DFT results

* L10 manganese aluminum, point defect Ta_Mn, 1 out of 16: r²SCAN+rVV10 substitution energy 0.72 eV
* Ag5Al (space group Pmmn, no. 59): HSE06 density of states within about 0.4 eV of the Fermi level 0.255 states/eV per atom